[r²SCAN+D4] (PBrCl3)(I3) (P21/m): crystal density = 3.27 g/cm^3, E_compound − E_competing phases = 38 meV per atom
[derived from G₀W₀@HSE06] KRuO4F (R3): band gap increase from HSE06 to G0W0 = 1.88 eV